r2SCAN + spin-orbit coupling predicts that NiIr2Zn in C2/m has a magneto-crystalline anisotropy energy density K_MCA of 1.90 MJ/m³, a MCA energy of 0.63 meV per magnetic atom, a magnetic anisotropy field H_K of 18 T, a magnetic hardness parameter κ of 5.86 and a theoretical maximum energy product of 14 kJ/m³.

r2SCAN + spin-orbit coupling gives LaCoPN in P4/nmm a magneto-crystalline anisotropy energy density K_MCA of -0.29 MJ/m³ and a MCA energy of -0.11 meV per magnetic atom.

r2SCAN + spin-orbit coupling gives Fe4Co in C2/m a magneto-crystalline anisotropy energy density K_MCA of 0.0044 MJ/m³ and a MCA energy of 0.0003 meV per magnetic atom.

r2SCAN + spin-orbit coupling predicts that V3AlB4 in Pmmm has a magneto-crystalline anisotropy energy density K_MCA of 0.012 MJ/m³ and a MCA energy of 0.0028 meV per magnetic atom.

r2SCAN + spin-orbit coupling gives Mn2FePt in I-4m2 a magneto-crystalline anisotropy energy density K_MCA of 6.56 MJ/m³, a MCA energy of 0.75 meV per magnetic atom, a magnetic anisotropy field H_K of 28 T, a magnetic hardness parameter κ of 4.81 and a theoretical maximum energy product of 71 kJ/m³.

r2SCAN + spin-orbit coupling predicts that MnFeOTe in P21/m has a magneto-crystalline anisotropy energy density K_MCA of 1.22 MJ/m³ and a MCA energy of 0.29 meV per magnetic atom.

r2SCAN + spin-orbit coupling gives SrFe2AsP in I4mm a magneto-crystalline anisotropy energy density K_MCA of 0.056 MJ/m³ and a MCA energy of 0.017 meV per magnetic atom.

r2SCAN + spin-orbit coupling predicts that Sc4FeAg3 in P4/mmm has a magneto-crystalline anisotropy energy density K_MCA of -0.12 MJ/m³ and a MCA energy of -0.12 meV per magnetic atom.